{"formula": "isolated neutral Ar–Xe atom pair", "case": "lowest-lying state found, rV(r)/(Z_1Z_2) in atomic units", "xc": "scalar-relativistic r2SCAN", "remark": "this method missed its lab check on noble gases' repulsion below 80 eV", "screening function φ(0.25 Å)": 0.179, "screening function φ(0.3 Å)": 0.141, "screening function φ(0.35 Å)": 0.111, "screening function φ(0.4 Å)": 0.0895, "screening function φ(0.45 Å)": 0.0735, "screening function φ(0.5 Å)": 0.0614}
{"formula": "CH2C(O)CHC(CH2)O* → CH2C(CH)O* + CH2CO* on Ni(111)", "xc": "harmonic transition-state theory on rev-vdW-DF2", "remark": "this method missed its lab check on barriers", "base-10 logarithm of the forward reaction rate constant in s⁻¹ at 200 °C": 2.4, "base-10 logarithm of the forward reaction rate constant in s⁻¹ at 300 °C": 4.4, "base-10 logarithm of the forward reaction rate constant in s⁻¹ at 400 °C": 5.8, "log10 of the backward rate constant in site⁻¹ s⁻¹ at 300 °C and unit coverages": 10.1}
{"formula": "vacant O site near the interface of SiO2 on the (001) surface of Si0.75Ge0.25 strained to Si", "case": "in a-SiO2, 2.1 Å from interface 2, site bonded to 2 Si, E_F at the Si0.75Ge0.25 VBM, referenced to molecular O2", "xc": "HSE", "remark": "one site in one model; not checked against measurements", "E^f (q = +2) [eV]": 8.94, "E^f (q = +1) [eV]": 8.27, "E^f (q = 0) [eV]": 5.99}
{"formula": "Si0.5Ge0.5(100)-(2×1), with one Cl on each dimer atom", "case": "surface Ge atom (bonded to Cl and 3 Si; 2.1 Å below the surface's top heavy atom)", "xc": "r2SCAN+rVV10", "remark": "one random arrangement of the alloy", "Ge–Cl bond length [Å]": 2.16, "min. Ge-Si bond distance [Å]": 2.40, "d_max(Ge–Si) [Å]": 2.46}